First-principles data

According to HSEsol, Pb2TiSnO6 (I4mm) has a calculated E$_g$^dir of 3.747 eV.

At the DFT (PBEsol) level, PtCuAl$_4$ (P4/mmm) shows a DOS within ~0.2 eV of E$_F$ of 0.359 states/eV per atom.